amorphous InGaZnO4, Ga atom (with a share of the trapped electrons; neighbours O at 1.85, 1.86 and 1.93 Å; nearest metal Zn at 2.50 Å; 2.21 Å from the defect) at interstitial H (charge -1; as a hydroxyl; nearest metals Ga at 2.2 Å, Zn at 2.3 Å, Ga at 2.7 Å, Ga at 2.7 Å and In at 3.0 Å); HSE06 ΔSCF on r2SCAN geometries (remark: not checked against measurements; a learned potential made the glass; metals trap two of the electrons, and in HSE06 such forms are almost never as stable as charge +1; without the cell's charged background, about 0.2 eV higher per unit of positive charge); ΔBE(Ga 2p) relative to the Ga mean in the defect-free film: -0.38 eV